Calculated properties

- zinc-blende aluminium phosphide, O_P defect, charge state +1, O relaxed off-center: r2SCAN meta-GGA distance r(O–Al) to the 3 nearest Al atoms adjacent to O or to its site before relaxation 1.93 Å, longitudinal force constant between O and each of the 3 nearest Al atoms neighboring it or its starting site 3.6 eV/Å², d(O–Al) for the 4th closest Al atom among the neighbours of O and of its initial site 3.42 Å, longitudinal spring constant between oxygen and its 4th nearest aluminum atom among the neighbors of its relaxed and initial positions -0.8 eV/Å²
- alpha-aluminium oxide: HSE06 hybrid DFT O–Al distance to the 2 nearest Al neighbors 1.85 Å, O–Al bond-stretching force constant (2 nearest Al neighbours) 6.4 eV/Å², oxygen–aluminum separation for the 3rd to 4th closest neighbouring aluminum atoms 1.97 Å, spring constant for stretching between oxygen and the 3rd to 4th closest aluminum atoms 1.4 eV/Å²